{"compound": "α-cristobalite SiO₂(101) with 4.9 Q3 silanols (single Si-OH) per nm²", "system": "reaction Ge-O-H* + Hf(NMe2)4 → Ge-O-Hf(NMe2)3* + HNMe2 (next cycle's ligand exchange; following O-H* + GeCl4 → O-GeCl3* + HCl and then O-GeCl3* + H2O → O-GeCl2(OH)* + HCl and then O-GeCl2(OH)* + H2O → O-GeCl(OH)2* + HCl and then O-GeCl(OH)2* + H2O → O-Ge(OH)3* + HCl; the grafted Ge is bonded to one O of the surface), surface supercell of 1.63 nm²", "method": "transition-state theory on r²SCAN+rVV10", "remark": "this method missed its lab check on barriers; a barrierless path may exist; a lower path may exist", "base-10 logarithm of the rate constant (s⁻¹) at 100 °C, with the adsorbed state as the initial state": 11.3, "base-10 logarithm of the rate constant (s⁻¹) at 200 °C, with the adsorbed state as the initial state": 11.7, "base-10 logarithm of the rate constant (s⁻¹) at 300 °C, with the adsorbed state as the initial state": 12.0, "base-10 logarithm of the rate constant (s⁻¹) at 400 °C, with the adsorbed state as the initial state": 12.2}
{"compound": "clean Ge-terminated Si(001)-(2×1)", "system": "reaction SiH4(g) → SiH3* + H* (dissociative adsorption) at the two atoms of one dimer (bare Ge and bare Ge), surface supercell of 2.36 nm²", "method": "transition-state theory on r²SCAN+rVV10", "remark": "this method missed its lab check on barriers", "base-10 logarithm of the rate constant (s⁻¹) at 800 °C, with the adsorbed state as the initial state": 9.5}
{"compound": "Si(100)-(2×1), with one OH and one H on each dimer, and every OH on the same side of the row", "system": "etch step (*Si)2(*SiH)Si(OH) + HF(g) + H2O(g) → (*Si)(*SiH)SiF(OH) + *SiH + H2O(g) (HF breaking the Si-Si back bond, with H2O as the proton's relay), 1.18 nm² cell", "method": "transition-state theory on RPBE//r²SCAN+rVV10", "remark": "r2SCAN+rVV10 missed its lab check on barriers; a higher saddle may lie on the way", "base-10 logarithm of the forward rate constant in s⁻¹ at 25 °C, with the adsorbed state as the initial state": -22.5, "base-10 logarithm of the forward rate constant in s⁻¹ at 250 °C, with the adsorbed state as the initial state": -7.5, "base-10 logarithm of the forward rate constant in s⁻¹ at 600 °C, with the adsorbed state as the initial state": 0.4}